Calculated properties

formula, symmetry, system, functional, remark, lowest ω_opt(Γ) (< 0 if imaginary) [cm⁻¹]
cubic LuCu6S8, Fm-3m, -, SevenNet-l3i5 (machine-learned potential), -, 22.68
NbCrPt6, P-6m2, -, GGA-PBEsol, -, 63.14
orthorhombic LuZrSi2, Amm2, -, GGA-PBEsol, -, 136.9
monoclinic Mg2Ta2O7, C2/m, -, GGA-PBEsol, doubtful, 25.23
rhombohedral PdPbF6, R-3m, -, PET-MAD-S 1.6 (machine-learned potential), -, -88.37
cubic ScNbMnFe, F-43m, -, PET-OMat-S (machine-learned potential), -, 199.6
orthorhombic Fe3Zn, Immm, -, MACE-MPA-0 (machine-learned potential), -, 114.9
orthorhombic Y4Sb3Se, Pmm2, -, PET-OMat-S (machine-learned potential), -, 59.60
Cu4SnSb, P4mm, -, SevenNet-l3i5 (machine-learned potential), -, 72.01
tetragonal CrPt4Ni3, I4/mmm, -, LDA, -, 87.64
rhombohedral PbZnTe2, R3m, "+2% biaxial strain in the (0001) plane, other dimensions held", r2SCAN+D3(BJ), -, 24.22
tetragonal Ba2CoZnN, P4/mmm, -, SevenNet-l3i5 (machine-learned potential), -, 44.24